Computed values

Li2PbGeS4 [I-42m] by HSE06 -> computed Eg^dir 3.09 eV
CoAu3Cl6 [C2/m] by r²SCAN+rVV10 -> net spin moment 0.00 μB/atom
CaCdB2O5 [P-1] by r2SCAN -> D_calc 3.94 g/cm3, E_coh 5.87 eV per atom
Cs4CaCdSe4 [I222] by r²SCAN+rVV10 -> volume 39.0 Å³/atom
ZrCl3 [Pnna] by r²SCAN+rVV10 -> net spin moment 0.25 μB/atom
MnWI5 [Ama2] by r²SCAN+U+rVV10 -> maximum local magnetic moment 4.49 Bohr magnetons, saturation magnetization 0.00 T, min(E_non-FM) − EFM -107 meV per magnetic atom
BaY2S4 [Cmcm] by r2SCAN -> D_calc 4.05 g/cm3, E_coh 5.62 eV per atom [experimental value: BaY2S4 (CaFe2O4 type, Pnma): density = 4.1 g/cm³ (pycnometry)]
Mn2CrTe3 [P6_322] by a test of r²SCAN+rVV10's magnetic order (no splitting calculated) -> HSE06 mean altermagnetic band splitting 0.000 eV